When the oxidative addition reaction PtCl2(CO) + HCl → PtHCl3(CO) in the gas phase is calculated with ωB97M-V//ωB97X-D3(BJ), the Eckart transmission coefficient for the highest-energy transition state at 100 °C is 1.3, the Eckart transmission coefficient for the highest-energy transition state at 200 °C is 1.2, the Eckart transmission coefficient for the highest-energy transition state at 300 °C is 1.1 and the Eckart transmission coefficient for the highest-energy transition state at 400 °C is 1.1. We ran harmonic transition-state theory on optB88-vdW//rev-vdW-DF2 on the reaction SiCl* → Cl* + Si* on Rh(211) (remark: the same calculation in rev-vdW-DF2 missed its lab check on barriers) and found that its lg(k_fwd/s⁻¹) at 200 °C is 7.2, its lg(k_fwd/s⁻¹) at 300 °C is 8.1, its lg(k_fwd/s⁻¹) at 400 °C is 8.8 and its base-10 logarithm of the per-site reverse rate constant in s⁻¹ at 300 °C and unit coverages is 4.8. When an individual He atom on a defect-free, free-standing trigonal prismatic (1H) MoS2 monolayer is calculated with r2SCAN+rVV10, the ZPE correction to the energy of the transition state for passing through, relative to the free gas is 0.095 eV. We ran LAK on r2SCAN geometries on a Zn atom (bonded to 5 O; 3.53 Å from the defect) at an O vacancy (charge 0; the missing O was bonded to 1 In, 1 Ga and 2 Zn; nearest metals Zn at 1.7 Å, In at 1.7 Å, Ga at 2.0 Å, Zn at 2.4 Å and Zn at 3.5 Å) in In-Ga-Zn oxide (amorphous, 2:1:3 metal atomic ratio) (remark: such values missed their lab check; a learned potential made the glass; it may ionize in a larger cell; includes a lasting rearrangement of the glass; the sign means little, as η is near 1) and found that its ⁶⁷Zn NQCC (C_Q) is -11.1 MHz. We ran RPBE on rev-vdW-DF2 geometries on single Na atom on free-standing monolayer 1H-TaS2 with one S of the top layer substituted by O (remark: not checked against measurements) and found that its energy barrier for penetration through the sheet from above, measured from the landing site is 4.67 eV and its energy barrier for penetration through the sheet from below, measured from the landing site is 4.56 eV. We ran r²SCAN on Ti self-diffusion along the (10-11)[1-210] symmetric tilt grain boundary in hcp Ti (remark: this method missed its lab check) and found that its E_m^vac along [1-210] for Ti is 0.27 eV, its titanium self-interstitial migration barrier, [1-210] direction is 0.25 eV and its titanium self-interstitial migration barrier, [10-1-2] direction is 0.71 eV. We ran r2SCAN+rVV10 on the reaction Hf* + N2H4(g) → Hf(N2H4)* at a top Hf atom (originally bonded to 4 O and 3 Cl) on chlorinated monoclinic HfO2(-111) surface at a Cl coverage of 9.2 nm⁻² (1.31 nm² surface cell) (remark: not checked against measurements; includes the strain of a crowded layer; may include a rearrangement of the surface) and found that its reaction energy of ligand uptake is -1.94 eV. We ran r2SCAN+rVV10//rev-vdW-DF2 on the reaction EtCpH* → (EtCp)* + H* on Si-terminated IrSi(011) (axes b < a < c) (EtCpH: 1-ethylcyclopentadiene) (remark: not checked against measurements) and found that its reaction energy for separately adsorbed reactants and products is 0.24 eV. When a Ga atom (bonded to 4 O; 3.49 Å from the defect) at an O vacancy holding one H (charge +1; as H on metal; the missing O was bonded to 2 Ga and 2 Zn; nearest metals Ga at 1.8 Å, Ga at 2.3 Å, Zn at 2.3 Å, Zn at 2.5 Å and Zn at 3.2 Å) in In-Ga-Zn oxide (amorphous, 1:3:6 metal atomic ratio) is calculated with r²SCAN (remark: not checked against measurements; a learned potential made the glass; without the cell's charged background, about 0.2 eV higher per unit of positive charge; with the core hole its sign may differ), the initial-state ΔBE(Ga 1s) vs. the Ga mean in the defect-free film is 0.31 eV and the defect-induced initial-state shift in the Ga 1s binding energy of the same atom is -0.11 eV. When gaseous WOCl4 is calculated with ωB97X-D3(BJ), the dipole moment is 0.46 D. When Sr incorporated on the Hf sublattice (Sr_Hf) in monoclinic HfZrO4 (No. 7) (ordered alloy, lowest-energy configuration for each charge state) is calculated with HSE06 (remark: not checked against measurements), the ΔE_f (q = 0) at a hydrostatic volume change ΔV/V_0 = -1.5% is 302 meV, the ΔE_f (q = 0) at a hydrostatic volume change ΔV/V_0 = +1.5% is -297 meV, the strain-induced shift in formation energy under -2% in-plane biaxial strain on (001), charge state q = 0 is 379 meV, the strain-induced shift in formation energy under +2% in-plane biaxial strain on (001), charge state q = 0 is -373 meV, the strain-induced shift in formation energy for charge state q = 0, uniaxial stress along [100], ε = -1% is 80 meV and the strain-induced shift in formation energy for charge state q = 0, uniaxial stress along [100], ε = +1% is -79 meV. We ran RPBE on r2SCAN geometries on W-site K in amorphous WN (averaged over sites) (remark: not checked against measurements; a learned potential made the glass) and found that its substitutional formation energy referenced to bulk K and bulk W is 2.45 eV. We ran B2GP-PLYP-D3(BJ)//ωB97X-D3(BJ) on the gas-phase dissociative electron attachment e⁻ + PH(CF3) → P(CF3)⁻ + H (remark: not checked against measurements) and found that its thermodynamic threshold energy at 0 K is 1.44 eV. When the reaction AlH2(CH3)* → AlH(CH3)* + H* on Al-terminated γ-TiAl(110) is calculated with harmonic transition-state theory on rev-vdW-DF2 (remark: this method missed its lab check on barriers), the lg(k_fwd/s⁻¹) at 200 °C is 12.3, the lg(k_fwd/s⁻¹) at 300 °C is 12.3, the lg(k_fwd/s⁻¹) at 400 °C is 12.3, the base-10 logarithm of the per-site reverse rate constant in s⁻¹ at 300 °C and unit coverages is 8.9 and the log10 γ at 300 °C, γ = reaction probability per gas-surface collision is 0.0. When the Au interstitial (Au_i) in rutile TiO2 is calculated with HSE06 (remark: a lower state may be missing; spin-orbit coupling matters here, and is left out; less sure for a partly filled d or f shell; the host's gap is unsure; this method missed its lab check), the trap level E_t − E_v (3+/+) is 2.01 eV and the trap depth E_c − E_t (3+/+) is 1.40 eV. We ran ωB97X-D3(BJ) on the gas-phase formation of Ga(C2H5)2Cl and SiH2ClCH2CH3 from Ga(C2H5)3 and SiH2Cl2 via ligand exchange and found that its first reactant's reacting Ga–C bond length is 1.98 Å, its Mayer's bond order for the reacting gallium-carbon bond in the first-listed reactant is 1.01, its Hirshfeld atomic charge on gallium in reactant 1 is 0.50 e, its internuclear distance of the reacting Si–Cl bond in the second reactant is 2.04 Å, its MBO of the reacting Si–Cl bond in reactant 2 is 1.18 and its Hirshfeld partial charge on the Si atom of the second reactant is 0.35 e. We ran PBEsol on perovskite SrTiO3 with 3 Sr replaced by Ba in a supercell of 4 formula units (lowest arrangement found, (001) film at +2% biaxial strain, space group Pmm2, pseudocubic axes a ≤ b) (remark: not checked against measurements; for one orientation of the dopants) and found that its a is 4.045 Å, its lattice constant b is 4.045 Å, its cell length c is 3.894 Å, its V/f.u. is 63.71 Å³ and its average M–X–M angle between connected octahedra is 171.1 degrees. We ran r2SCAN-D4//PBE0-D3(BJ) on the gas-phase reaction BeF2 → BeF + F (remark: not checked against measurements) and found that its BDE at 298 K is 675.3 kJ/mol. We ran ωB97M-V/C-PCM//B3LYP-D4 on the aqueous cleavage of the Si-O bond of Si(OH)2-O in the ring Si(OH)2O(Si(OH)2O)3 (a cluster model of SiO2) by water (pure water, 3 explicit water molecules added, via the associative pathway) (remark: this method missed its lab check) and found that its overall free-energy barrier ΔG‡ (25 °C, largest climb from the reactants or any earlier minimum) is 90.2 kJ/mol and its decadic logarithm of the Eyring–Polanyi rate per bond in s⁻¹ at 25 °C in neat water is -3.0. We ran HISS on Sn_Ga-H complex near the a-Al2O3/a-InGaZnO4 interface (in the amorphous InGaZnO4, 0.6 Å away from interface 1) (remark: one site in one model; a metastable level in HSE06; includes a wider rearrangement of the stack; the same calculation in HSE06 missed its lab check) and found that its (+1/0) charge transition level above the a-InGaZnO4 VBM is 2.16 eV. When an adlayer of atomic Si on Si-terminated hexagonal MoSi2(10-11) (surface cell area 1.07 nm²) is calculated with r2SCAN+rVV10//rev-vdW-DF2 (remark: not checked against measurements), the average formation energy per adsorbate with respect to SiH4 and H2 gases, 0.9 adsorbates/nm² is -0.62 eV, the average formation energy per adsorbate with respect to SiH4 and H2 gases, 3.7 adsorbates/nm² is -0.45 eV, the average formation energy per adsorbate with respect to SiH4 and H2 gases, 5.6 adsorbates/nm² is -0.30 eV, the average formation energy per adsorbate with respect to SiH4 and H2 gases, 7.5 adsorbates/nm² is -0.19 eV, the average formation energy per adsorbate with respect to SiH4 and H2 gases, 9.4 adsorbates/nm² is -0.18 eV and the average formation energy per adsorbate with respect to SiH4 and H2 gases, 11.2 adsorbates/nm² is -0.16 eV. We ran HSE06 + Boltzmann transport with a constant relaxation time on cubic Au2HfAl (No. 225) (cell and coordinates from the r²SCAN meta-GGA) (remark: the same calculation in r2SCAN missed its lab check on Hall coefficients for a constant mean free path; the lattice has imaginary phonons at 295 K in one or more functionals) and found that its initial slope dρ_H/dB of the ordinary Hall resistivity at 295 K (negative if electron-like) is -3.87 ×10⁻¹⁰ m³/C. We ran HSE06 (partly with r2SCAN force constants) + T-matrix and Boltzmann transport on Ni incorporated on the Si sublattice (Ni_Si) in 3C-SiC (No. 216) (q = +2, defect density 1×10²⁰ cm⁻³, without phonon-carrier scattering) (remark: the same calculation in r2SCAN missed its lab check on dopants that give free carriers; the defect's scattering is probably a little low; may not be converged in the phonon mesh; from a small supercell, whose images affect the defect strongly) and found that its κ_lat at 300 K with the defect modeled as a pure force-constant perturbation is 329 W/m-K. When a surface Ti atom (bonded to 8 Si, and to F of the adsorbate; 0.1 Å above the adsorbate-free surface's top heavy atom; one of 2 alike) beside reacted hexafluorobutadiene (split into C4F3 (on Si and Ti) and 3 × F (on Ti)) on clean C54-TiSi2(001) (θ = 0.64 nm⁻²) is calculated with r2SCAN+rVV10 (remark: the thin slab distorts; the surface is metastable, as it has a lower form; other products may be lower), the smallest bonded Ti–Si distance is 2.63 Å, the max. Ti-Si bond distance is 2.89 Å and the Ti–F(ads) bond length is 1.80 Å.